Calculated properties

Q: What does MACE-MPA-0 (machine-learned potential) give for CrIr₅(010) [Cmmm, #65] (11.4 Å thick layer)?
A: The surface formation energy is 2.63 J m-2.